DFT results

With CAM-B3LYP, we obtain for monoclinic Sc₂SSe₂ (C2/m) a computed smallest direct gap of 5.086 eV.